- ZnCl2 in I-42d, (112) surface plane: r²SCAN+rVV10 E_surf 0.39 J m-2
- SrRh2B2 in I4/mmm, (001) surface plane: r2SCAN E_surf 1.12 J m-2